YMg₅Ag (No. 63)
functional: DFT (r2SCAN)
remark: metallic, and in good metals electrons carry most of the heat
B/G: 1.98
longitudinal sound velocity: 4.92 km/s
S-wave velocity VS: 2.70 km/s
average elastic wave velocity vm: 3.01 km/s
TD: 316 K
minimum lattice thermal conductivity κ_min: 0.71 W m⁻¹ K⁻¹

Ca(PF₆)F (No. 2)
functional: DFT (r2SCAN)
B/G: 2.58
longitudinal sound velocity: 4.61 km/s
S-wave velocity VS: 2.33 km/s
average elastic wave velocity vm: 2.61 km/s
TD: 342 K
minimum lattice thermal conductivity κ_min: 1.0 W m⁻¹ K⁻¹

WMo₂ (No. 164)
functional: DFT (r2SCAN)
remark: metallic, and in good metals electrons carry most of the heat
B/G: 2.09
longitudinal sound velocity: 5.98 km/s
S-wave velocity VS: 3.23 km/s
average elastic wave velocity vm: 3.61 km/s
TD: 429 K
minimum lattice thermal conductivity κ_min: 1.1 W m⁻¹ K⁻¹

CaSc₄Ga₅ (No. 123)
functional: DFT (r2SCAN)
remark: metallic, and in good metals electrons carry most of the heat
B/G: 2.20
longitudinal sound velocity: 4.88 km/s
S-wave velocity VS: 2.59 km/s
average elastic wave velocity vm: 2.90 km/s
TD: 320 K
minimum lattice thermal conductivity κ_min: 0.77 W m⁻¹ K⁻¹